Calculated properties

| crystal | space group | theory | remark | result |
|---|---|---|---|---|
| NH<sub>4</sub>PH<sub>2</sub>Se<sub>2</sub> | Cmme | HSE | - | calculated energy band gap 2.83 eV |
| NiPS | P2<sub>1</sub>/c | r²SCAN | - | bulk modulus B<sub>0</sub> 94 GPa |
| Ba<sub>2</sub>ZnBiP | P2<sub>1</sub>/m | r²SCAN+rVV10 | - | bulk modulus B<sub>0</sub> 32 GPa |
| C<sub>7</sub>H<sub>16</sub>N<sub>2</sub>O | P2<sub>1</sub>2<sub>1</sub>2 | r²SCAN+rVV10 | - | hole effective mass along [100] 12 m0; hole effective mass along b 14 m0 |
| CaEuAu2In4 | Amm2 | r²SCAN | - | calculated energy band gap 0.00 eV |
| Au6Zn2Al | C2/m | r²SCAN | metallic, and in good metals electrons carry most of the heat | bulk/shear modulus ratio 4.64; speed of longitudinal sound waves 3.31 km s⁻¹; shear wave velocity 1.35 km s⁻¹; mean acoustic wave velocity 1.53 km s⁻¹; Θ<sub>D</sub> 179 K; κ<sub>L</sub>,min 0.52 W/mK |
| BaCaCdSb<sub>2</sub> | Cmc2<sub>1</sub> | r²SCAN+rVV10 | - | V<sub>zz</sub> at the Ba nucleus 2.87 ×10²¹ V/m²; EFG asymmetry parameter η at the Ba site 0.73; Ba quadrupolar coupling constant C<sub>Q</sub> (absolute value) 16.4 MHz; highest-frequency Ba NQR line 8.91 MHz; V<sub>zz</sub> at the Ca nucleus 1.24 ×10²¹ V/m²; EFG asymmetry parameter η at the Ca site 0.06 |
| Ba<sub>3</sub>MgAg<sub>3</sub> | C2/m | r²SCAN | - | V<sub>zz</sub> at the Mg nucleus 0.31 ×10²¹ V/m²; EFG asymmetry parameter η at the Mg site 0.79; Mg quadrupolar coupling constant C<sub>Q</sub> (absolute value) 1.49 MHz; highest-frequency Mg NQR line 0.409 MHz |
| C14 CaAl<sub>2</sub> | - | r²SCAN | - | ρλ product along the least favorable axis 17.7 ×10⁻¹⁶ Ω m² |
| Nb<sub>3</sub>Ga<sub>2</sub>N | P4<sub>1</sub>32 | r²SCAN | - | real part ε<sub>1</sub> of the complex permittivity for 633 nm light 3.5; Im(ε) at 633 nm 25 |
| Ba<sub>3</sub>Ca<sub>2</sub>Au<sub>3</sub> | Cmcm | r²SCAN | - | enthalpy of formation -0.63 eV/atom |
| Ba<sub>2</sub>InGe<sub>2</sub> | P4/mbm | r²SCAN | - | V<sub>zz</sub> at the Ba nucleus -7.73 ×10²¹ V/m²; EFG asymmetry parameter η at the Ba site 0.70; Ba quadrupolar coupling constant C<sub>Q</sub> (absolute value) 44.1 MHz; highest-frequency Ba NQR line 23.8 MHz; V<sub>zz</sub> at the In nucleus -8.43 ×10²¹ V/m²; EFG asymmetry parameter η at the In site 0.00 |